First-principles data

Within PBEsol, the (11-20) surface of CsCoF3 (space group P63/mmc) (9.3 Å film) is found to have a theoretical band gap of 0.00 eV.
the AuAsTe (100) surface (space group C2/m) (11.5 Å thick) was studied in SCAN+rVV10, where its theoretical band gap equals 0.00 eV.
Within PBEsol, the HgTl (110) surface (space group Pm-3m) (5.3 Å thick) is found to have a theoretical band gap of 0.00 eV.
Within HSE06, Lu4CO3 (space group Pm-3m) is found to have a theoretical band gap of 0.00 eV.